Simulation summary

Crystal & Symmetry & Case & Theory & Remark & Result \\
\hline
ZnInGaO$_4$ & R3m, No. 160 & aluminum-on-indium substitution, ordered approximant, 1×10²⁶ neutral defects/m³ & PBEsol (partly with r2SCAN force constants) + T-matrix and Boltzmann transport & the same calculation in r2SCAN missed its lab check; the real, disordered material conducts heat much less well & lattice contribution to the thermal conductivity in the c direction at room temperature 15.9 W/(m·K) \\
gas-phase ion-pair formation e⁻ + IrCp(N2) → IrCp⁻ + N2⁺ + e⁻ & - & - & CCSD(T)//ωB97X-D3(BJ) & not checked against measurements & 0 K thermochemical limit for the reaction 15.75 eV \\
the gas-phase ion-pair formation e⁻ + AsMe2(OtBu) → AsMe(OtBu)⁺ + CH3⁻ + e⁻ & - & - & ωB97M-V//ωB97X-D3(BJ) & not checked against measurements & 0 K thermochemical limit for the reaction 9.61 eV \\
F-terminated wurtzite ZnO(10$\bar{1}$0) with 11.9 F/nm² & - & ligand transfer F* + CF3COOH → CF3COO* + HF, which hands CF3COO to a top Zn atom (originally bonded to 4 F and 1 O), periodic surface cell, 1.34 nm² in area & RPBE//r2SCAN+rVV10 & r2SCAN+rVV10 missed its lab check on barriers; a lower path may exist; the barrier may be largely the molecule's release from another site; the product has a lower form; the saddle may be that of another motion; the surface is metastable, as it has a lower form & effective barrier including desorption, defined as the largest rise from any state to a later state 0.72 eV \\
cubic GaP & - & oxygen-on-phosphorus substitution neighboring a zinc-on-gallium substitution, charge -1, spin 1/2, about Cs symmetry, nucleus: P with 4 Ga at 2.35 to 2.39 Å, 2.39 Å from the atom with the most spin & DD-PBE0 on HSE06 geometries & this charge is never the stable one; the isotropic part lacks core polarization & A$_{iso}$(³¹P) 80.7 MHz; dipolar ³¹P hyperfine coupling T (A∥ = A$_{iso}$ + 2T) 14.0 MHz \\
ligand exchange Zr(N(CH$_3$)$_2$)4 + Al(CH$_3$)$_3$ → Zr(N(CH$_3$)$_2$)3(CH$_3$) + Al(N(CH$_3$)$_2$)(CH$_3$)$_2$ in the gas phase & - & - & PBE0-D3(BJ)//ωB97X-D3(BJ) & not checked against measurements & ΔH$_{rxn}$ at 298 K 8.0 kJ mol⁻¹ \\
orthorhombic Hf0.5Zr0.5O2(100) on amorphous SiO2 & - & O atom (bonded to 1 Si at 1.64 Å, 1 Hf at 2.16 Å and 1 Zr at 2.20 Å; 3.1 Å from the defect's centre; 0.1 Å into the orthorhombic Hf0.5Zr0.5O2 from the interface) at an O vacancy with added 2 H (charge +2; at the interface) in a stack & HSE06 ΔSCF & atoms' shifts narrowly missed their lab check; one small model of the interface; the alloy is an ordered stand-in & O 1s CLS vs. the same atom with the defect absent 0.73 eV \\
Si vacancy near the interface of HfO$_2$/SiO$_2$ on Si (110) & - & 0.6 Å into the Si from interface 4, the lower (110) face of Si against SiO2, at a site bonded to 1 O + 3 Si & HSE & one site in one model; one charge is only metastable; the defect moves or rebonds away from this site; includes a wider rearrangement of the stack; not converged with the cell's size; this method missed its lab check; includes rebonding & offset ΔQ of the potential energy minima in the configuration coordinate diagram, +2/0 21.9 amu^½ Å \\
Al$_3$Zr & I4/mmm, No. 139 & unsupported (101) film with a thickness of 0.83 nm, made, D0₂₃, 17 atomic layers, symmetric Al termination, cleaved 0.49 Å above the next Al plane, 300 K, transport along [1$\bar{1}$$\bar{1}$] & PBEsol + non-self-consistent spin-orbit coupling on rescaled r2SCAN geometries & not checked against measurements & ballistic Landauer conductance per unit width at μ − E$_F$ = -0.2 eV 3.85 G₀/nm; ballistic Landauer conductance per unit width at μ − E$_F$ = -0.1 eV 3.44 G₀/nm; ballistic Landauer conductance per unit width at μ − E$_F$ = +0.1 eV 3.44 G₀/nm; ballistic Landauer conductance per unit width at μ − E$_F$ = +0.2 eV 3.79 G₀/nm \\
an O vacancy near the interface of amorphous ZrO2 on amorphous SiO2 & - & 4.1 Å into the amorphous SiO2 from interface 2, at a site bonded to 2 Si & HISS & one site in one model; shallow levels aren't counted & equilibrium charge state for E$_F$ = E$_{VBM}$ of a-ZrO$_2$ 2 e; stable defect charge for the Fermi level at the bottom of the conduction band of amorphous ZrO$_2$ 0.00 e \\
amorphous In-Ga-Zn-O (In:Ga:Zn = 1:1:4) & - & O atom (neighbours Ga at 1.83 Å (which has 4 O), Zn at 1.93 Å (4 O), Zn at 1.94 Å (4 O)), quenched, defect-free, sample ID 5 & r2SCAN ΔSCF & not checked against measurements; a learned potential made the glass & O 1s XPS binding energy shift vs. the mean over O atoms in the defect-free film -0.16 eV \\
the reaction MoN(CO)3* → Mo(CO)3* + N* on Mo/N-terminated β-Mo2N(001) & - & - & harmonic transition-state theory on rev-vdW-DF2 & this method missed its lab check on barriers; a ligand is bound by another atom than usual & log10 of the backward rate constant in site⁻¹ s⁻¹ at 300 °C and unit coverages 7.5 \\
β-ZrF4(-111) & - & reaction Zr(C2H5)4* → Zr vacancy + Zr(C2H5)4(g) at a top Zr atom (originally bonded to 6 F), 1.80 nm² cell & rev-vdW-DF2//r2SCAN+rVV10 & not checked against measurements & E$_{des}$ of the etch product 1.19 eV \\
P21/c monoclinic phase of ZrO$_2$ with Eu dopants at 12.5% of cation sites and charge-neutralizing O vacancies at 3.12% of sites & - & no applied stress, one SQS realization with cell contents Zr$_{28}$Eu$_4$O$_{62}$ & r²SCAN & not checked against measurements & mean optical dielectric constant 4.72 \\
wurtzite AlN with oxygen substituted on 6.25% of anion sites and a compensating cation-vacancy concentration of 2.08% of cation sites & - & (0001)-oriented film, -3% biaxial strain, Al$_{47}$N$_{45}$O$_3$ supercell & r2SCAN+rVV10 & - & average in-plane normal stress, (σ$_1$ + σ$_2$)/2, tension positive -15.8 GPa \\
interstitial H atom in the vicinity of the a-ZrO$_2$/a-Al$_2$O$_3$ interface & - & amorphous Al$_2$O$_3$ layer, 0.3 Å away from interface 2, bonded to 1 oxygen when the charge is +1 and to 2 zirconium when it is -1 & TASK & one site in one model; the H stays a proton, with its electrons on the stack's own atoms; its depth differs with its charge; the same calculation in HSE06 missed its lab check & effective correlation energy U (negative for negative-U behavior), charge state 0 -2.82 eV \\